{"formula": "methylated a-SiO2 (SiOCH model) with 2.8 Si-CH3 and 1.4 OH per nm²", "case": "reaction O-H* + SiMe3(OMe) → O-SiMe3* + MeOH (SiMe3(OMe) = methoxytrimethylsilane), cell footprint 1.45 nm², gas pressure set to 10 Pa", "xc": "transition-state theory on ωB97M-V//r2SCAN+rVV10", "remark": "r2SCAN+rVV10 missed its lab check on sticking probabilities; one patch of a glass that a learned potential made; the slab may have a lower form", "Arrhenius activation energy of the reaction from the adsorbed state at 250 °C [eV]": 1.41, "log10 k_fwd (k_fwd in s⁻¹, adsorbed reactant) at 250 °C": -1.9, "log10 of the back-reaction rate constant in s⁻¹ at 250 °C": -2.8, "log10 of the reactive sticking coefficient at 250 °C": -12.3}
{"formula": "amorphous InGaZnO4 quenched at 270 K/ps", "case": "O atom (bonded to 1 In, 1 Ga and 1 Zn; 3.81 Å from the defect) at an O vacancy (charge +2; the missing O was bonded to 2 In, 1 Ga and 1 Zn; nearest metals In at 2.3 Å, Zn at 2.5 Å, In at 3.0 Å, Ga at 3.3 Å and Ga at 3.4 Å)", "xc": "LAK on r2SCAN geometries", "remark": "such values missed their lab check; a learned potential made the glass; includes a lasting rearrangement of the glass", "¹⁷O quadrupolar coupling constant C_Q [MHz]": 3.28}
{"formula": "pristine Mo(110)", "case": "tetrakis(dimethylamido)molybdenum adsorbed on a full inhibitor layer of (dimethylamino)trimethylsilane (bound by SiMe3(NMe2) → SiC5H14N* + ½ H2; 2.0 per nm²), less one molecule per cell,, in-plane cell area 1.54 nm²", "xc": "r2SCAN+rVV10", "shortest nitrogen–molybdenum distance, from the molecule to the surface [Å]": 2.20, "interatomic distance of the closest molecule–surface molybdenum–molybdenum pair [Å]": 2.78, "height of the precursor Mo atom above the topmost heavy atom of the undisturbed layer [Å]": -2.3, "net charge of the adsorbed molecule by Bader charge analysis [e]": -0.79}
{"formula": "α-gallium(III) nitride", "case": "Se-for-N substitution (Se_{N}), q = +1, without phonon-carrier scattering, orientational average", "xc": "PBEsol (partly with r2SCAN force constants) + T-matrix and Boltzmann transport", "remark": "the same calculation in r2SCAN missed its lab check on dopants that give free carriers; the defect's scattering is probably a little low", "critical defect concentration for a 10% drop in κL at room temperature [cm⁻³]": 6.5e+18, "critical defect concentration for a 50% drop in κL at room temperature [cm⁻³]": 1.1e+20}
{"formula": "diamond cubic Si", "sg": "Fd-3m", "case": "Pt on Si's site, charge +1, spin 1/2, about C3v symmetry, nucleus: Si with 4 Si at 2.35 to 2.36 Å, 3.8 Å from the atom with the most spin, mean of 3 alike", "xc": "DD-PBE0 on HSE06 geometries", "remark": "the isotropic part lacks core polarization", "²⁹Si Fermi contact term [MHz]": -15.5, "axial component b of the ²⁹Si hyperfine tensor (A∥ = a + 2b) [MHz]": -3.99}
{"formula": "I atom loss on electron ionization of gas-phase GeH2I (giving the loosely bound complex GeH2⁺ and 2e⁻)", "xc": "ωB97M-V//ωB97X-D3(BJ)", "remark": "not checked against measurements", "Eth (thermochemical, 0 K) [eV]": 10.43}
{"formula": "a free-standing (001) film of 2 cation layers cut from polar orthorhombic (Pca21) ZrO2", "case": "polar axis c, with 1 × (F⁻ added on the positive face and O replaced by F on the negative face) per 27 Å² cell, faces named by its polarization as cut", "xc": "r2SCAN+rVV10", "remark": "not checked against measurements; the film left that phase as it relaxed, and what it became depends on the search", "mean bond length of F bound to 1 cation (at the polarization's positive face) [Å]": 1.91, "mean Bader charge of F bound to 1 cation (at the polarization's positive face) [e]": -0.70, "⟨M–O⟩ bond length of 2-coordinated O at the positive polar (P⁺) termination [Å]": 1.96, "mean QTAIM charge of O with 2 nearest-neighbour cations at the polarisation's positive face [e]": -1.21, "⟨M–O⟩ bond length of 3-coordinated O at the positive polar (P⁺) termination [Å]": 2.17, "mean QTAIM charge of O with 3 nearest-neighbour cations at the polarisation's positive face [e]": -1.26}
{"formula": "Al(acac)Cl* → Al(acac)* + Cl* on the Al/Ir-terminated IrAl(110) surface", "case": "acac: acetylacetonate", "xc": "r2SCAN+rVV10//rev-vdW-DF2", "remark": "this method puts whole depositions too far uphill", "ΔE_rxn (species adsorbed separately) [eV]": 0.57}
{"formula": "a-HfO2 with a surface OH coverage of 6.7 per nm²", "case": "reaction Ru(tmm)(CO)3 → Ru(tmm)(CO)2* + CO (Ru(tmm)(CO)3 = tricarbonyl(trimethylenemethane)ruthenium) at a full inhibitor layer of acetylacetone (enol) (bound by Hacac + OH* → C5H7O2* + H2O; 3.3 per nm²), cell footprint 1.19 nm², gas pressure set to 10 Pa", "xc": "transition-state theory on ωB97M-V//r2SCAN+rVV10", "remark": "not checked against measurements; from a constrained structure, not a true saddle; one patch of a glass that a learned potential made; the final products' energy is unknown; with estimated vibrations", "log10(net TOF / s⁻¹) at 150 °C, without competing reactions": -44.3, "log10(net TOF / s⁻¹) at 250 °C, without competing reactions": -35.9, "log10(net TOF / s⁻¹) at 350 °C, without competing reactions": -30.2}
{"formula": "reaction RuCl2(CO)3(g) + O3(g) → Ru(s) + 3 CO2(g) + Cl2(g)", "xc": "ωB97M-V with measured sublimation enthalpies", "remark": "this method missed its lab check", "reaction enthalpy at 298 K [eV]": -8.03}
{"formula": "an O vacancy near the interface of amorphous HfO2 on amorphous In3GaZn2O8", "case": "6.6 Å into the amorphous In3GaZn2O8 from interface 2, at a site bonded to 1 Ga + 1 In + 1 Zn", "xc": "TASK", "remark": "one site in one model; a metastable level in HSE06; the glass itself may hold the carrier; the defect moves or rebonds away from this site; a nearby site is lower; a lower state of another sort isn't counted; not converged with the cell's size; a lower structure may be missing; the same calculation in HSE06 missed its lab check", "(+2/+1) charge transition level above the VBM of amorphous In3GaZn2O8 [eV]": 1.21}
{"formula": "TiSi2", "sg": "Cmcm", "case": "interstitial H", "xc": "LAK + defect scattering theory", "remark": "not checked against measurements", "average residual resistivity per at.% over crystal directions, dilute limit [μΩ cm per at.%]": 4.00}
{"formula": "C interstitial at the asymmetric Σ75 (3 -4 0)/(2 -11 10) grain boundary in bcc W (52.2°)", "case": "stability rank 1 (of 135 sites, from the most stable down) by ML interatomic potential, 0.66 solute atoms per nm² of area", "xc": "DFT (PBEsol)", "remark": "not checked against measurements", "energy of segregation from the most favorable bulk W site (negative for exothermic segregation) [eV]": -2.69}
{"formula": "interstitial O in amorphous In-Ga-O with an In/Ga atomic ratio of 2/1", "case": "EF at the CBM, referenced to ½O2", "xc": "HISS", "remark": "a learned potential made the glass; not checked against measurements, and a related check on crystals missed", "site-to-site standard deviation of the formation energy in charge state 0 [eV]": 0.30, "site-to-site standard deviation of the formation energy in charge state -2 [eV]": 0.42}
{"formula": "GeF3Br⁻(g) → GeF2Br⁻(g) + F(g)", "xc": "ωB97M-V//ωB97X-D3(BJ)", "remark": "not checked against measurements", "dissociation energy at 0 K [eV]": 3.16}
{"formula": "calcium- and tantalum-codoped wurtzite GaN, with 16.7% and 8.33% of cation sites occupied, respectively", "case": "stress-free, Ga36Ca8Ta4N48 SQS supercell, one configuration", "xc": "DFT (PBEsol)", "remark": "not checked against measurements", "electromechanical coupling coefficient k_t² [%]": 3.8}
{"formula": "pristine Cu(111)", "case": "bis(ethylcyclopentadienyl)ruthenium adsorbed on a full inhibitor layer of methanesulfonic acid (bound by MeSO3H → CH3SO3* + ½ H2; 5.4 per nm²), less one molecule per cell,, in-plane cell area 1.48 nm²", "xc": "r2SCAN+rVV10", "remark": "not checked against measurements; the reference layer relaxed to a lower form", "adsorption energy for molecular (undissociated) adsorption, negative if favourable [eV]": -0.84}
{"formula": "O vacancy that has trapped two H in amorphous In–Ga–Zn oxide of composition In:Ga:Zn = 5:1:3", "case": "averaged over sites", "xc": "DD-PBE0 + transition-state theory with r2SCAN prefactors", "remark": "a learned potential made the glass; not checked against measurements", "log10(rate/s⁻¹) at T = 100 °C, metal-bound H hopping to another metal by the lowest-barrier path, charge 0": 2.3, "log10(rate/s⁻¹) at T = 250 °C, metal-bound H hopping to another metal by the lowest-barrier path, charge 0": 5.5, "log10(rate/s⁻¹) at T = 400 °C, metal-bound H hopping to another metal by the lowest-barrier path, charge 0": 7.3}
{"formula": "amorphous ternary oxide containing indium and gallium in a mole ratio of 3 to 1", "case": "O atom (bonded to 4 In; 3.49 Å from the defect) at interstitial H (charge +1; as a hydroxyl; nearest metals Ga at 2.4 Å, In at 2.5 Å, Ga at 2.5 Å, In at 2.5 Å and In at 2.6 Å)", "xc": "HSE06 on r2SCAN geometries", "remark": "such values missed their lab check; a learned potential made the glass; the structure isn't a minimum in HSE06", "¹⁷O quadrupolar coupling constant C_Q [MHz]": 1.84}
{"formula": "transition state of the gas-phase ligand exchange Ni(tmeda)Cl2 + SiH2Cl2 → NiH(tmeda)Cl + SiHCl3", "case": "triplet path; tmeda: tetramethylethylenediamine", "xc": "ωB97X-D3(BJ)", "bond-forming Si···Cl distance [Å]": 2.22, "Mayer bond order of the forming Si-Cl bond": 0.83}
{"formula": "La in place of Hf paired with a vacancy of O at the 180° domain wall on (110) in polar orthorhombic (Pca21) HfO2", "case": "with the tetragonal pattern reversed and the polar layers in register, charge +1, defect at (0, 0, 0) and (0.25, -0.25, 0.25) of the non-polar parent's cell, 3-fold O site, one defect per 73 Å² of wall, wall moving with oxygen crossing the cation plane", "xc": "HSE06 on r2SCAN+rVV10 geometries", "remark": "not checked against measurements; the wall slides freely from some places; depends on the cell's width; uncorrected for its images' field, which can attract the wall", "largest overall uphill energy for the domain wall to get past the defect, easier of the two directions [eV]": 1.518, "overall barrier to wall passage through the defect, higher-barrier direction [eV]": 1.519}
{"formula": "pseudomorphic Pt/Rh(100)", "xc": "rev-vdW-DF2", "remark": "the same calculation in r2SCAN+rVV10 missed its lab check on wetting", "formation energy per atom of monolayer 1 relative to the unstrained bulk metal (negative = wetting) [eV]": -0.37, "formation energy per atom of monolayer 2 relative to the unstrained bulk metal [eV]": 0.06, "formation energy per atom of monolayer 3 relative to the unstrained bulk metal [eV]": 0.07, "Δγ = (EML/sub − E_sub − N E_bulk)/A [J/m²]": -0.81, "ΔE_bury per atom (first ML beneath one substrate layer) [eV]": 0.40}
{"formula": "TiO2/GeO2 superlattice (rutile phase, (101) stacking)", "case": "sublayers of 2 and 1 cation planes, respectively, stress-free P21/c structure", "xc": "DFT-LDA", "remark": "not checked against measurements", "calculated band gap [eV]": 1.92}
{"formula": "bare Al(111)", "case": "C atom (bonded to 3 H and Al; one of 2 alike) of intact adsorbed AlMe2Cl, coverage 0.91 per nm²", "xc": "r2SCAN ΔSCF on r2SCAN+rVV10 geometries", "remark": "its lab check passed, but had no case like this", "EB(C 1s) (EF = 0, calibrated to one experimental line) [eV]": 283.32}
{"formula": "dititanium nitride", "sg": "P4_2/mnm", "case": "Ni in solid solution, chemical potentials bounded by the elemental phases or spontaneous vacancy formation, competing compounds not considered", "xc": "DFT (r2SCAN)", "remark": "this method missed its lab check", "Ti-rich equilibrium activation enthalpy of diffusion via V_Ti, with its most stable site as the zero of energy [eV]": 6.51, "Q (V_Ti mechanism, equilibrium, N-rich, from the most stable site) [eV]": 3.50}
{"formula": "half-Heusler MgPdSb", "xc": "RPBE + Boltzmann transport with electron-phonon scattering", "remark": "the same calculation in r2SCAN missed its lab check on Hall coefficients for a constant mean free path", "ordinary Hall effect (OHE) coefficient at 295 K (weak field, negative for electrons) [×10⁻¹⁰ m³/C]": 1.88, "phonon-limited Hall mobility μH at 295 K [cm2/V·s]": 15}
{"formula": "a-Al2O3 with a surface OH coverage of 7.2 per nm²", "case": "reaction O-H* + MoCl5 → O-MoCl4* + HCl at a full inhibitor layer of butylphosphonic acid (bound by BuPO3H2 + OH* → PC4H10O3* + H2O; 5.4 per nm²), in-plane cell area 1.11 nm²", "xc": "rev-vdW-DF2//r2SCAN+rVV10", "remark": "not checked against measurements; from a constrained structure, not a true saddle; one patch of a glass that a learned potential made; the reference layer relaxed to a lower form; the slab has a lower form", "transition-state energy relative to the separated reactants [eV]": 9.15, "activation energy from the adsorbed state [eV]": 9.61, "ΔETS, inhibited minus uninhibited surface, each at its best site [eV]": 10.16}
{"formula": "vacuum-separated Hf0.5Zr0.5O2 (100) slab containing 6 cation layers and constructed from the monoclinic structure (space group P21/c)", "case": "Hf and Zr ordered in alternating planes, 2 × (O → NH) per face per 27 Å² surface cell", "xc": "one-shot HSE06 on r2SCAN+rVV10 orbitals and geometries", "remark": "not checked against measurements; sensitive to the arrangement of H; the k-mesh can miss a band edge", "mean electron affinity χ of the two faces, referenced to the bulk conduction band minimum [eV]": 1.43}
{"formula": "reactant complex of the gas-phase reaction Si(CH3)3(NHSi(CH3)3) + cyclo[OSiH2OSiH2] → Si(CH3)3(NHSiH2OSiH2OSi(CH3)3)", "case": "singlet; second reactant: a molecular model of a siloxane ring of two Si; surface modeled: silica", "xc": "ωB97X-D3(BJ)", "S − S(separated reactants) at 298 K and 1 bar [J/(mol K)]": -182.6, "q_Hirshfeld (first reactant fragment) [e]": 0.24}
{"formula": "gas-phase reaction PH2(OMe) → PH2 + OMe", "xc": "a collision-limit estimate on r2SCAN-D4//PBE0-D3(BJ)", "remark": "not checked against measurements", "log10 of an upper bound on the high-pressure rate constant in s⁻¹ at 200 °C": -14.6, "log10 of an upper bound on the high-pressure rate constant in s⁻¹ at 300 °C": -8.9, "log10 of an upper bound on the high-pressure rate constant in s⁻¹ at 400 °C": -4.8}
{"formula": "the reaction Ir(CH2CHCHCH2)(Cp)* + O* → Ir(Cp)* + CH2CHCH(CH2)O* on Ir(111)", "xc": "rev-vdW-DF2", "remark": "this method puts whole depositions too far uphill", "ΔE_rxn (species adsorbed separately) [eV]": -2.73}
{"formula": "the gas-phase oxidative addition PtCl2(CO) + H2O → PtH(OH)Cl2(CO)", "xc": "transition-state theory with Eckart tunneling on ωB97M-V//ωB97X-D3(BJ)", "remark": "this method missed its lab check on rates; may be far slower at low pressure; the pair may be trapped as a complex", "log₁₀ of the second-order rate constant (cm³ molecule⁻¹ s⁻¹) in the infinite-pressure limit at 100 °C": -26.0, "log₁₀ of the second-order rate constant (cm³ molecule⁻¹ s⁻¹) in the infinite-pressure limit at 200 °C": -23.4, "log₁₀ of the second-order rate constant (cm³ molecule⁻¹ s⁻¹) in the infinite-pressure limit at 300 °C": -21.6, "log₁₀ of the second-order rate constant (cm³ molecule⁻¹ s⁻¹) in the infinite-pressure limit at 400 °C": -20.3}